Calculated properties

crystal & space group & method & remark & E$_f$ [eV per atom] & lab value \\
\hline
AuRuNb & #63 & MACE-MPA-0 (machine-learned potential) & - & -0.1 & - \\
Bi2Sb4Se4Te5 & Cm & N12 & doubtful: it includes the strain energy of another functional's geometry & -0.2 & - \\
MgAgInSe3 & Cm & PET-OMat-S (machine-learned potential) & - & -0.7 & - \\
BiSb$_3$Te$_6$ & #11 & PBEsol & - & -0.1 & - \\
Ta$_2$FeBa$_3$O$_9$ & #164 & PBEsol & - & -2.8 & - \\
Sr4Au2O & I4/mmm & PBEsol & - & -1.2 & - \\
ordered Ba$_{0.5}$Sr$_{0.5}$Sn$_2$O$_3$ & #38 & SCAN & - & -2.0 & - \\
InCu$_3$P$_2$O$_8$ & #12 & MACE-MPA-0 (machine-learned potential) & - & -1.6 & - \\
Ni2Si & Fm-3m & r2SCAN+rVV10 & doubtful: it includes the strain energy of another functional's geometry & -0.4 & Ni2Si (Pnma): formation enthalpy -140.7 kJ/mol, or -0.4861 eV/atom (298 K) \\
SnPb$_6$S$_7$ & #148 & HSE06 & - & -0.5 & - \\
AuRb$_2$Cs$_3$Sb$_2$ & #166 & r2SCAN & - & -0.6 & - \\
MnCuCs$_2$Cl$_6$ & #139 & TM & doubtful: it includes the strain energy of another functional's geometry & -1.5 & - \\
GaLiK$_2$P$_2$ & #72 & HSE06 & doubtful: it includes the strain energy of another functional's geometry & -0.6 & - \\
Pt$_2$WSi$_3$ & #26 & MS0 & - & -0.4 & - \\
TaNa$_2$CsSe$_3$S & #8 & PBEsol & - & -1.0 & - \\
GdPd2GaSi2 & Cmmm & PBEsol & - & -0.7 & - \\
Sc$_4$GeO$_8$ & #12 & r2SCAN+D3(BJ)-ATM & - & -3.3 & - \\
Sc4AlN3 & P63/mmc & HSE06 & - & -1.7 & - \\
BiIn$_5$Ag$_2$Ni$_2$ & #156 & r2SCAN+rVV10 & doubtful: it includes the strain energy of another functional's geometry & 0.0 & - \\
AlNiCu$_2$Te$_4$ & #121 & BEEF-vdW & - & -0.2 & - \\
MoTa$_2$N$_3$ & #26 & r2SCAN+SOC & doubtful: it includes the strain energy of another functional's geometry & -0.9 & - \\
MgAg2In & Fm-3m & OFR2 & doubtful: it includes the strain energy of another functional's geometry & -0.2 & - \\
LuY$_6$LaSi$_8$ & #8 & r2SCAN+rVV10 & doubtful: it includes the strain energy of another functional's geometry & -0.9 & - \\
RuAg2O2F4 & C2/m & rev-vdW-DF2 & - & -1.2 & - \\
Ag$_5$Pd$_2$ & #15 & r2SCAN & - & -0.1 & - \\
Cu3Al4 & R-3m & PBEsol & - & -0.1 & - \\
Al$_2$La$_3$Ge$_4$ & #12 & PET-OMAD-S (machine-learned potential) & - & -0.7 & - \\
Ni$_2$Hf$_3$Si$_4$ & #12 & SevenNet-l3i5 (machine-learned potential) & - & -0.8 & - \\
BiScS$_2$ & #15 & HSE06 & doubtful: it includes the strain energy of another functional's geometry & -1.4 & - \\
Ni$_2$ScGe$_3$ & #139 & r2SCAN & - & -0.5 & - \\
Cu$_2$Pt$_3$Ni$_3$Fe$_4$ & #139 & GAM & doubtful: it includes the strain energy of another functional's geometry & -0.1 & - \\
Pt$_3$NiSi$_4$ & #6 & r2SCAN & - & -0.6 & - \\